DFT results

Task: estimate the r²SCAN result for HfZrFeSi2 (space group C2/m).
Answer: mean Bader charge on hafnium atoms 1.52 e, mean Bader charge on zirconium atoms 1.37 e, mean Bader charge on iron atoms -0.56 e and mean Bader charge on silicon atoms -1.16 e

Q: What does r²SCAN give for Sr4In3 (space group R-3, No. 148)?
A: The mean Bader charge on strontium atoms is 1.23 e and the mean Bader charge on indium atoms is -1.63 e.

Task: estimate the r2SCAN+U result for Cs2VW3O12 (space group R-3m, No. 166).
Answer: mean Bader charge on cesium atoms 0.92 e, mean Bader charge on vanadium atoms 2.30 e, mean Bader charge on tungsten atoms 3.24 e and mean Bader charge on oxygen atoms -1.16 e

Q: What does r²SCAN give for BaMnPtO6 (space group P312, No. 149)?
A: The mean Bader charge on barium atoms is 1.71 e, the mean Bader charge on manganese atoms is 2.01 e, the mean Bader charge on platinum atoms is 1.93 e and the mean Bader charge on oxygen atoms is -0.94 e.

Q: What does r²SCAN give for Hf3NiPd3As4 (space group Pm, No. 6)?
A: The mean Bader charge on hafnium atoms is 1.72 e, the mean Bader charge on nickel atoms is -0.18 e, the mean Bader charge on palladium atoms is -0.46 e and the mean Bader charge on arsenic atoms is -0.90 e.

Q: What does r2SCAN+U give for SrNi2F8 (space group C2, No. 5)?
A: The mean Bader charge on strontium atoms is 1.77 e, the mean Bader charge on nickel atoms is 1.75 e and the mean Bader charge on fluorine atoms is -0.66 e.

Q: What does r²SCAN give for Cs2AgIrF6 (space group Fm-3m, No. 225)?
A: The mean Bader charge on cesium atoms is 0.93 e, the mean Bader charge on silver atoms is 0.84 e, the mean Bader charge on iridium atoms is 1.67 e and the mean Bader charge on fluorine atoms is -0.73 e.

Task: estimate the r2SCAN+rVV10 result for Ag3Cl4F (space group Cc).
Answer: mean Bader charge on silver atoms 0.84 e, mean Bader charge on chlorine atoms -0.46 e and mean Bader charge on fluorine atoms -0.68 e

Q: What does r2SCAN+rVV10 give for C10H10Br2CdN2 (space group Pnnm)?
A: The mean Bader charge on nitrogen atoms is -1.33 e, the mean Bader charge on hydrogen atoms is 0.09 e, the mean Bader charge on cadmium atoms is 1.15 e, the mean Bader charge on carbon atoms is 0.20 e and the mean Bader charge on bromine atoms is -0.65 e.

Q: What does r²SCAN give for CsPbGaF6 (space group P312, No. 149)?
A: The mean Bader charge on cesium atoms is 0.95 e, the mean Bader charge on lead atoms is 1.61 e, the mean Bader charge on gallium atoms is 2.18 e and the mean Bader charge on fluorine atoms is -0.79 e.

Q: What does r²SCAN give for Sc6Ni18Ge11 (space group Immm, No. 71)?
A: The mean Bader charge on scandium atoms is 1.58 e, the mean Bader charge on nickel atoms is -0.37 e and the mean Bader charge on germanium atoms is -0.25 e.

Q: What does r²SCAN give for Ni5Cu5Zn2 (space group C2/m, No. 12)?
A: The mean Bader charge on nickel atoms is -0.10 e, the mean Bader charge on copper atoms is 0.00 e and the mean Bader charge on zinc atoms is 0.26 e.

Q: What does r²SCAN give for Y2Al (space group P6_3/mmc, No. 194)?
A: The mean Bader charge on yttrium atoms is 1.17 e and the mean Bader charge on aluminum atoms is -2.35 e.

Q: What does r²SCAN give for Y6NiAl2 (space group P-62m, No. 189)?
A: The mean Bader charge on yttrium atoms is 1.19 e, the mean Bader charge on nickel atoms is -2.71 e and the mean Bader charge on aluminum atoms is -2.21 e.

Q: What does r²SCAN give for Li3CmS3 (space group R-3, No. 148)?
A: The mean Bader charge on lithium atoms is 0.88 e, the ⟨q_Bader⟩(Cm) is 1.85 e and the mean Bader charge on sulfur atoms is -1.50 e.

Task: estimate the r²SCAN result for Ba3Cu2 (space group P4/mbm, No. 127).
Answer: mean Bader charge on barium atoms 0.78 e and mean Bader charge on copper atoms -1.17 e

Q: What does r²SCAN give for Ba2BiAmO6 (space group C2/m, No. 12)?
A: The mean Bader charge on barium atoms is 1.59 e, the mean Bader charge on bismuth atoms is 2.01 e, the mean Bader charge on americium atoms is 2.35 e and the mean Bader charge on oxygen atoms is -1.26 e.

Q: What does r²SCAN give for hexagonal Ni3N?
A: The mean Bader charge on nickel atoms is 0.38 e and the mean Bader charge on nitrogen atoms is -1.15 e.

Task: estimate the r2SCAN+rVV10 result for C7H6Br2N4Zn (space group P21/c).
Answer: mean Bader charge on zinc atoms 1.13 e, mean Bader charge on carbon atoms 0.52 e, mean Bader charge on nitrogen atoms -1.09 e, mean Bader charge on hydrogen atoms 0.14 e and mean Bader charge on bromine atoms -0.64 e

Task: estimate the r²SCAN result for Sr3EuIrO6 (space group R-3c, No. 167).
Answer: mean Bader charge on strontium atoms 1.58 e, mean Bader charge on europium atoms 1.80 e, mean Bader charge on iridium atoms 1.32 e and mean Bader charge on oxygen atoms -1.31 e

Q: What does r²SCAN give for Sr2Au15Sb2 (space group R-3m, No. 166)?
A: The mean Bader charge on strontium atoms is 1.50 e, the mean Bader charge on gold atoms is -0.24 e and the mean Bader charge on antimony atoms is 0.30 e.

Q: What does r²SCAN give for TiNb5Pt2 (space group P-4m2)?
A: The mean Bader charge on titanium atoms is 1.22 e, the mean Bader charge on niobium atoms is 0.64 e and the mean Bader charge on platinum atoms is -2.21 e.

Task: estimate the r²SCAN result for Ni7AlSb2As2 (space group I4/mmm).
Answer: mean Bader charge on nickel atoms -0.32 e, mean Bader charge on aluminum atoms 2.01 e, mean Bader charge on antimony atoms 0.26 e and mean Bader charge on arsenic atoms -0.15 e

Q: What does r2SCAN+rVV10 give for KAg2InCl6 (space group R3, No. 146)?
A: The mean Bader charge on potassium atoms is 0.86 e, the mean Bader charge on silver atoms is 0.62 e, the mean Bader charge on indium atoms is 1.75 e and the mean Bader charge on chlorine atoms is -0.64 e.